Computed values

Compound; Symmetry; System; Theory; Result
orthorhombic CdZn₂Te₃; Cmc2₁; -; MS-B86bl; calculated band gap 1.19 eV
rhombohedral Ni₃PdGeSi₃; R3; +2% uniaxial strain along [11-20], other dimensions held; DFT (r2SCAN); "density of states within about 0.2 eV of the Fermi level 0.342 states/eV per atom; energy relative to the unstrained cell 3.344 meV/atom; uniaxial stress, positive in tension 4.213 GPa"